Within r²SCAN, Hf3Sc5N8 (R-3m, No. 166) is found to have a surface formation energy of the most favourable termination of the easiest face at the N-rich extreme of 1.53 J/m^2 and a WF of the most easily formed facet in its most stable termination at the nitrogen-rich chemical potential limit of 1.94 eV. V2La3N6 (I4/mmm, No. 139) was studied in r²SCAN, where its surface formation energy of the most favourable termination of the easiest face at the N-rich extreme equals 0.79 J/m^2 and its WF of the most easily formed facet in its most stable termination at the nitrogen-rich chemical potential limit equals 1.84 eV. HfSc2N3 (P-3m1, No. 164) was studied in r²SCAN, where its surface formation energy of the most favourable termination of the easiest face at the N-rich extreme equals 1.52 J/m^2 and its WF of the most easily formed facet in its most stable termination at the nitrogen-rich chemical potential limit equals 2.02 eV. Within r²SCAN, Hf3Y5N8 (R-3m, No. 166) is found to have a surface formation energy of the most favourable termination of the easiest face at the N-rich extreme of 1.22 J/m^2 and a WF of the most easily formed facet in its most stable termination at the nitrogen-rich chemical potential limit of 1.52 eV. Hf4BN3 (Pm-3m, No. 221) was studied in r²SCAN, where its surface formation energy of the most favourable termination of the easiest face at the N-rich extreme equals 1.65 J/m^2 and its WF of the most easily formed facet in its most stable termination at the nitrogen-rich chemical potential limit equals 2.20 eV. Zr4GaN3 (P6_3/mmc, No. 194) was studied in r²SCAN, where its surface formation energy of the most favourable termination of the easiest face at the N-rich extreme equals 1.74 J/m^2 and its WF of the most easily formed facet in its most stable termination at the nitrogen-rich chemical potential limit equals 3.02 eV. Within r²SCAN, Ti3HfN4 (Cmmm, No. 65) is found to have a surface formation energy of the most favourable termination of the easiest face at the N-rich extreme of 1.37 J/m^2 and a WF of the most easily formed facet in its most stable termination at the nitrogen-rich chemical potential limit of 2.38 eV. LaCaN4 (C2, No. 5) was studied in r²SCAN, where its surface formation energy of the most favourable termination of the easiest face at the N-rich extreme equals 0.38 J/m^2 and its WF of the most easily formed facet in its most stable termination at the nitrogen-rich chemical potential limit equals 3.32 eV. Within r²SCAN, Hf2Y2N3 (C2/m, No. 12) is found to have a surface formation energy of the most favourable termination of the easiest face at the N-rich extreme of 1.33 J/m^2 and a WF of the most easily formed facet in its most stable termination at the nitrogen-rich chemical potential limit of 3.04 eV. Within r²SCAN, ZrY3N4 (Cmmm, No. 65) is found to have a surface formation energy of the most favourable termination of the easiest face at the N-rich extreme of 1.09 J/m^2 and a WF of the most easily formed facet in its most stable termination at the nitrogen-rich chemical potential limit of 1.57 eV. Ti3InN2 (P6_3/mmc, No. 194) was studied in r²SCAN, where its surface formation energy of the most favourable termination of the easiest face at the N-rich extreme equals 1.58 J/m^2 and its WF of the most easily formed facet in its most stable termination at the nitrogen-rich chemical potential limit equals 3.56 eV. Within r²SCAN, B1 zirconium nitride is found to have a surface formation energy of the most favourable termination of the easiest face at the N-rich extreme of 1.55 J/m^2 and a WF of the most easily formed facet in its most stable termination at the nitrogen-rich chemical potential limit of 2.09 eV. CdTi3N2 (P63/mmc) was studied in r²SCAN, where its surface formation energy of the most favourable termination of the easiest face at the N-rich extreme equals 0.71 J/m^2 and its WF of the most easily formed facet in its most stable termination at the nitrogen-rich chemical potential limit equals 4.47 eV. Within r²SCAN, TiSc4N5 (I4/mmm, No. 139) is found to have a surface formation energy of the most favourable termination of the easiest face at the N-rich extreme of 1.36 J/m^2. ScZr4N4 (I4/m) was studied in r²SCAN, where its surface formation energy of the most favourable termination of the easiest face at the N-rich extreme equals 1.59 J/m^2 and its WF of the most easily formed facet in its most stable termination at the nitrogen-rich chemical potential limit equals 2.64 eV. Zr4YN4 (I4/m, No. 87) was studied in r²SCAN, where its surface formation energy of the most favourable termination of the easiest face at the N-rich extreme equals 1.46 J/m^2 and its WF of the most easily formed facet in its most stable termination at the nitrogen-rich chemical potential limit equals 2.73 eV. Within r²SCAN, Hf2ZrN (Cmmm) is found to have a surface formation energy of the most favourable termination of the easiest face at the N-rich extreme of 1.90 J/m^2 and a WF of the most easily formed facet in its most stable termination at the nitrogen-rich chemical potential limit of 4.10 eV. Ti3ScN4 (C2/m, No. 12) (rich: N) was studied in r²SCAN, where its surface formation energy of the most favourable termination of the easiest face at the N-rich extreme equals 1.46 J/m^2. Within r²SCAN, Zr3SiN (Cmcm, No. 63) is found to have a surface formation energy of the most favourable termination of the easiest face at the N-rich extreme of 1.72 J/m^2 and a WF of the most easily formed facet in its most stable termination at the nitrogen-rich chemical potential limit of 3.76 eV.